amorphous gallium zinc oxide with an atomic Ga:Zn ratio of 1:5, O atom (bonded to 1 Ga and 2 Zn; 3.76 Å from the defect) at interstitial H (charge -1; as H on metal; nearest metals Zn at 1.6 Å, Zn at 1.7 Å, Zn at 3.2 Å, Zn at 3.2 Å and Zn at 3.2 Å); DFT (r2SCAN) (remark: such values missed their lab check; a learned potential made the glass; usually not the lowest form at this charge); ¹⁷O C_Q: 4.66 MHz; asymmetry η$_Q$ of the quadrupole coupling tensor: 0.55
amorphous In-Ga-Zn oxide (In:Ga:Zn = 1:4:1), O atom (bonded to 1 In, 1 Ga and 1 Zn; 2.74 Å from the defect) at an O vacancy (charge +2; the missing O was bonded to 1 In and 2 Ga; nearest metals Ga at 2.6 Å, In at 2.7 Å, Ga at 3.1 Å, Ga at 3.3 Å and Zn at 3.4 Å); DFT (r2SCAN) (remark: such values missed their lab check; a learned potential made the glass; includes a lasting rearrangement of the glass; the sign means little, as η is near 1); ¹⁷O C_Q: -4.44 MHz; asymmetry η$_Q$ of the quadrupole coupling tensor: 1
amorphous phase of In-Ga-Zn-O with 5:1:6 cation stoichiometry, O atom (bonded to 2 In and 1 Ga; to 3 In and 1 Ga without the defect; 3.36 Å from the defect) at an O vacancy (charge +2; the missing O was bonded to 2 In and 2 Zn; nearest metals In at 2.2 Å, Zn at 2.2 Å, Zn at 2.2 Å, In at 2.3 Å and Zn at 3.6 Å); HSE06 on r²SCAN geometries (remark: such values missed their lab check; a learned potential made the glass; includes a lasting rearrangement of the glass); ¹⁷O C_Q: 3.00 MHz
InGaZnO$_4$ with an amorphous structure, O atom (bonded to 2 In, 1 Ga and 1 Zn; to 1 In, 1 Ga and 1 Zn without the defect; 3.89 Å from the defect) at an O vacancy (charge +2; the missing O was bonded to 2 Ga and 1 Zn; nearest metals Ga at 2.1 Å, Zn at 2.2 Å, Ga at 2.6 Å, Zn at 3.0 Å and In at 3.2 Å); HSE06 on r²SCAN geometries (remark: such values missed their lab check; a learned potential made the glass); ¹⁷O C_Q: -4.07 MHz